crystal; space group; system; theory; result
FeCa6N5; P6_3/mcm; -; HSE06; "mean density of states in a window of roughly ±0.4 eV centred on E_F 0.168 states/eV per atom; spin polarization near the Fermi level 100 %; largest on-site spin moment 2.570 μ_B"
yttrium hexaboride (YB6); Pm-3m; tantalum on the yttrium site, substituted fraction x = 1/4; optB88-vdW; mean density of states in a window of roughly ±0.4 eV centred on E_F 0.176 states/eV per atom